DFT results

compound; space group; system; theory; remark; result; expt.
Ti3Fe2Pd; P4/mmm; -; DFT (r2SCAN); -; near-Fermi-level density of states (DOS, window half-width ≈ 0.2 eV) 0.531 states/eV per atom; -
MgSe2 (magnesium selenide); Pnnm, No. 58; neutral Mg self-interstitial, selenium-rich, 24 atoms/cell; PET-OMat-S (machine-learned potential); -; E_form 2.10 eV; -
sphalerite (zinc monosulfide); -; Pb at the Zn position, 1 out of 16; WC; -; "computed largest spacing between adjacent energy levels near the Fermi level 1.347 eV; computed occupied-unoccupied gap 1.347 eV"; undoped ZnS (zincblende, F-43m): band gap = 3.8 eV (direct)
Li4IrO4; I4/m; (110) surface, 10.1 Å film; hybrid DFT (HSE06); "not the ground state; doubtful: two programs disagree under PBEsol"; computed electronic band gap 2.06 eV; -